DFT results

tetragonal LaSi2 (I41/amd), 0.2 atomic percent excess lanthanum
functional: RPBE + transition-state theory with r2SCAN vibrations
remark: the same calculation in r2SCAN missed its lab check on diffusion in compounds; leaves out a mechanism that could be faster; a lower path may exist
Arrhenius activation energy at 300 °C of the net-transport (not tracer) diffusivity of La (along c): 3.88 eV
log10 of the net-transport (not tracer) diffusivity of La in cm²/s at 100 °C (along c): -50.8
log10 of the net-transport (not tracer) diffusivity of La in cm²/s at 300 °C (along c): -32.5
log10 of the net-transport (not tracer) diffusivity of La in cm²/s at 400 °C (along c): -27.5